DFT results

We ran r2SCAN on Th2B3S2 in I4/mmm and found that its ΔEf is -1.1 eV atom⁻¹. We ran r2SCAN+rVV10 on triclinic As1 Ga4 P4 Tl1 in P1 and found that its cell volume per atom is 22 Å³/atom. We ran r2SCAN on Y3Pt3Ga8 in C2/m and found that its magnetization M is 0.0 μB per atom. When Hf3Ni3Sb2As2 in I213 is calculated with r2SCAN, the theoretical energy band gap is 0.7 eV.